When tetragonal TiMo2Ga in P42/mmc, tetragonal is calculated with DFT-r2SCAN, the calculated energy band gap is 0.00 eV.
When zinc-blende GaP (start: r²SCAN) is calculated with GW (G0W0 from r2SCAN), the calculated energy band gap is 2.41 eV. In the lab, it shows a band gap of 2.24 eV (300 K).
When LiBiI4 in P2/m is calculated with DFT-HSE06, the calculated energy band gap is 2.46 eV.
When tetragonal MgW2O6 in P42/mnm, tetragonal is calculated with DFT-HSE06, the calculated energy band gap is 2.12 eV.
When RbBa2GeO4F in I4/mcm is calculated with DFT-HSE06, the calculated energy band gap is 5.66 eV.
We ran r2SCAN+U on orthorhombic BeScAlO4 in Pnma, orthorhombic (non-spin-polarized) and found that its calculated energy band gap is 5.33 eV.
When orthorhombic Bi3TaO7 in C2221, orthorhombic is calculated with r2SCAN+rVV10, the calculated energy band gap is 2.70 eV.
When Ba2InUS6 in P21/c is calculated with DFT-HSE06, the calculated energy band gap is 2.14 eV.
We ran DFT-HSE06 on triclinic KCa3GaAl2Ge3O14 in P1, triclinic and found that its calculated energy band gap is 5.21 eV.
When rhombohedral ordered Zr0.5Ti0.5C in R-3m, rhombohedral is calculated with DFT-r2SCAN, the calculated energy band gap is 0.00 eV.
We ran r2SCAN+rVV10 on tetragonal Ag4Sn in I4/m, tetragonal and found that its calculated energy band gap is 0.00 eV.
We ran r2SCAN+rVV10 on triclinic In3Ga4AlSe12S8 in P1, triclinic and found that its calculated energy band gap is 1.73 eV.